DFT results

A sheet of Sc2Te3 [R-3m] (3 layers) was studied in DFT (LDA), where its ionization potential equals 5.3 eV. Within DFT (r2SCAN), the (010) surface of Y2Sc3AlN6 [C2/m] (9.7 Å film) is found to have an ionization potential of 2.8 eV.